Crystal, Symmetry, lab value, Method, Result
Tl₂O, "R3̄m, #166", density = 10.36 g/cm³ (rhombohedral), vdW-DF3-opt2, volumetric mass density 10.09 g/cm³; ΔE vs. competing phases -85 meV atom⁻¹
Pd₂Au₃, "Cmcm, #63", -, r²SCAN, volumetric mass density 16.19 g/cm³; ΔE vs. competing phases 12 meV atom⁻¹; cohesive energy of the solid 3.79 eV per atom; density of states at the Fermi energy 0.28 per eV per atom
NiPt₁₅Se₁₆, "Fmmm, #69", -, r²SCAN, volumetric mass density 10.28 g/cm³; ΔE vs. competing phases 26 meV atom⁻¹; cohesive energy of the solid 4.44 eV per atom
ScNi₂Si₂, "I4/mmm, #139", -, r²SCAN, volumetric mass density 5.29 g/cm³; ΔE vs. competing phases -36 meV atom⁻¹; cohesive energy of the solid 5.34 eV per atom; density of states at the Fermi energy 0.68 per eV per atom
Sm₂FeIr₃, "R3̄m, #166", -, r²SCAN, volumetric mass density 14.37 g/cm³; ΔE vs. competing phases -38 meV atom⁻¹; density of states at the Fermi energy 0.50 per eV per atom
V₂Al₃, "C2/m, #12", -, r²SCAN, volumetric mass density 4.24 g/cm³; cohesive energy of the solid 4.30 eV per atom; density of states at the Fermi energy 0.32 per eV per atom
Ta₂Re₃Mn, "P6₃/mmc, #194", -, r²SCAN, volumetric mass density 17.16 g/cm³; ΔE vs. competing phases 147 meV atom⁻¹; cohesive energy of the solid 7.16 eV per atom; density of states at the Fermi energy 0.82 per eV per atom
BaTa2Nb2O6, P4/mmm, -, r²SCAN, volumetric mass density 9.05 g/cm³; ΔE vs. competing phases 10 meV atom⁻¹; cohesive energy of the solid 7.03 eV per atom; density of states at the Fermi energy 0.18 per eV per atom
Cu2ZnSnTe3Se, P1, -, r²SCAN, volumetric mass density 5.90 g/cm³; ΔE vs. competing phases 36 meV atom⁻¹; cohesive energy of the solid 3.04 eV per atom
orthorhombic-I HfO₂, -, "HfO2 (phase not stated): cohesive energy = 7.815 eV per atom (heats of formation); HfO2 (tetragonal, P42/nmc): density = 10.01 g/cm³ (theoretical density)", r²SCAN, volumetric mass density 10.55 g/cm³; ΔE vs. competing phases 15 meV atom⁻¹; cohesive energy of the solid 7.80 eV per atom
SnSb2Te4, R-3m, "density = 6.493 g/cm³ (trigonal, calculated from lattice parameters)", vdW-DF3-opt2, volumetric mass density 6.39 g/cm³; ΔE vs. competing phases 1 meV atom⁻¹; density of states at the Fermi energy 0.00 per eV per atom
ZnTiNb2O8, P2, -, r²SCAN, volumetric mass density 5.35 g/cm³; ΔE vs. competing phases 23 meV atom⁻¹; cohesive energy of the solid 6.25 eV per atom
Nd₂Fe₄Co₁₃, "R3m, #160", -, r²SCAN, volumetric mass density 8.44 g/cm³; ΔE vs. competing phases 68 meV atom⁻¹; density of states at the Fermi energy 0.84 per eV per atom
Hg₂CdSe₂S, "Cm, #8", -, r²SCAN+rVV10, volumetric mass density 7.05 g/cm³; ΔE vs. competing phases 45 meV atom⁻¹; cohesive energy of the solid 2.27 eV per atom
Ti₄NbN₄, "I4/m, #87", -, r²SCAN, volumetric mass density 5.89 g/cm³; ΔE vs. competing phases 32 meV atom⁻¹; cohesive energy of the solid 6.63 eV per atom; density of states at the Fermi energy 0.44 per eV per atom
Ba2O(SO4), P21/c, -, r²SCAN, volumetric mass density 4.54 g/cm³; ΔE vs. competing phases 21 meV atom⁻¹; cohesive energy of the solid 5.16 eV per atom
AgGe₂Te₃, "P1̄, #2", -, r²SCAN+rVV10, volumetric mass density 5.88 g/cm³; ΔE vs. competing phases 77 meV atom⁻¹; cohesive energy of the solid 3.11 eV per atom
CaNiSn3, Cmmm, -, r²SCAN, volumetric mass density 6.30 g/cm³; ΔE vs. competing phases -2 meV atom⁻¹; cohesive energy of the solid 3.69 eV per atom; density of states at the Fermi energy 0.32 per eV per atom
HfZr2N4, Cmcm, -, r²SCAN, volumetric mass density 8.14 g/cm³; ΔE vs. competing phases 59 meV atom⁻¹; cohesive energy of the solid 7.04 eV per atom
PrMnSi, "P4/nmm, #129", -, r²SCAN, volumetric mass density 5.78 g/cm³; ΔE vs. competing phases -55 meV atom⁻¹; density of states at the Fermi energy 0.54 per eV per atom
Ti₃MoRe₂, "Cmmm, #65", -, r²SCAN, volumetric mass density 11.15 g/cm³; ΔE vs. competing phases 81 meV atom⁻¹; cohesive energy of the solid 6.08 eV per atom; density of states at the Fermi energy 1.21 per eV per atom
NiMo₆Te₈, "P1, #1", -, r²SCAN+rVV10, volumetric mass density 7.62 g/cm³; ΔE vs. competing phases -4 meV atom⁻¹; cohesive energy of the solid 4.34 eV per atom; density of states at the Fermi energy 0.24 per eV per atom
YB5O9, P21/c, -, r²SCAN, volumetric mass density 3.44 g/cm³; ΔE vs. competing phases -4 meV atom⁻¹; cohesive energy of the solid 6.87 eV per atom
Fe₃₁Si, "Fm3̄m, #225", -, r²SCAN, volumetric mass density 7.84 g/cm³; ΔE vs. competing phases 0 meV atom⁻¹; cohesive energy of the solid 4.70 eV per atom; density of states at the Fermi energy 0.65 per eV per atom